Simulation summary

Calculations on the Si self-interstitial in alpha-quartz SiO2 [#154] (net spin 0 μB at charge +2 and 1 μB at charge +1, in a metastable form at charge +2) with HISS (remark: this method missed its lab check) yield a trap level E_t − E_v (2+/+) of 4.43 eV and a trap depth E_c − E_t (2+/+) of 4.54 eV. With r²SCAN, we obtain for an extra hydrogen atom in an interstitial position near the Al2O3/SiC(0001) boundary (4H polytype) (4.9 Å into the amorphous Al2O3 from interface 1, the Si face, (0001), of 4H-SiC against Al2O3, bonded to 1 O at charge +1, bonded to 2 Al at charge -1) (remark: one site in one model; its depth differs with its charge; the same calculation in HSE06 missed its lab check) a spacing of the (q/q−1) and (q+1/q) charge transition levels, U_eff = ε(q/q−1) − ε(q+1/q), at q = 0 of -2.96 eV. Calculations on O-site As in alpha-Al2O3 [#167] (charge 0, spin 1/2, about C2 symmetry, nucleus: Al with 5 O at 1.76 to 2.17 Å and 1 As at 2.15 Å, 2.15 Å from the atom with the most spin, mean of 2 alike) with DD-PBE0 on HSE06 geometries yield a quadrupole coupling constant C_Q(²⁷Al) of -19.0 MHz and a spin density integrated over the atom's Voronoi cell of 0.004 electrons. Calculations on a vacancy of Bi in free-standing monolayer BiOCl with r2SCAN+rVV10 + SOC (remark: the same atoms are lower as another defect; such values missed their lab check) yield a trap level E_t − E_v (0/-) of 0.33 eV, a trap depth E_c − E_t (0/-) of 2.52 eV and a position of the 0/-1 defect transition level relative to E_vac of -7.41 eV. With r2SCAN+rVV10//rev-vdW-DF2, we obtain for cleavage of chlorine from surface-bound SiBrCl3, with SiBrCl2 and Cl both staying adsorbed, on C54-TiSi2(111) terminated by silicon (remark: not checked against measurements) a ΔE of reaction with adsorbates at infinite separation of -0.66 eV. Calculations on the Zn–Zn complex (Zn_Ga–Zn_Ga) in indium gallium zinc oxide InGaZnO4 [#10] (Ga and Zn ordered in rows, charge +1, spin 3/2, about Cs symmetry, nucleus: O with 2 Ga at 1.91 to 2.15 Å and 2 Zn at 1.98 to 2.01 Å, 4.32 Å from the atom with the most spin, mean of 2 alike) with PBEsol on HSE06 geometries (remark: a mean over unlike nuclei or directions; the sign means little, as η is near 1) yield an e²qQ/h for ¹⁷O of -2.17 MHz. Calculations on a C atom (bonded to 2 H and 2 C; one of 2 alike) of intact adsorbed BuNH2 on Cu(111) (clean surface) (coverage 1.14 per nm²) with r2SCAN on r2SCAN+rVV10 geometries (remark: the hole is probably overscreened in this small cell) yield a Bader charge of C with the core hole (hole charge included) of -1.09 e and an adsorbate's uptake of Bader electrons in response to core ionisation (overstates the charge transfer) of 0.33. With RPBE-D3//r2SCAN+rVV10, we obtain for MoO2Cl2 adsorbed on bare α-MoO3(010) (coverage 0.77 per nm², intact) (remark: not checked against measurements) an E_slab+ads − E_slab − E_ads,free of -0.41 eV.